{"compound": "CaYIr4", "space_group": "F-43m", "system": "under biaxial strain of +1% in the (001) plane", "method": "hybrid DFT (HSE06)", "computed band gap [eV]": 0.00}
{"compound": "ZrSSe", "space_group": "P63mc", "method": "HSE06+D3(BJ)", "lowest optical phonon at the zone centre (negative if imaginary) [cm⁻¹]": 27.47}